Calculated properties

compound, system, method, remark, "(+1/-1) transition level below the conduction band minimum (most stable site for each charge state, hydride only for charge -1) [eV]", "(+1/-1) charge transition level below the conduction band minimum, between the most stable site of each charge state [eV]"
interstitial H in non-crystalline InGaZnO4, independent structural model 4 with 168 atoms, DD-PBE0, a learned potential made the glass; not checked against measurements, -0.50, -0.24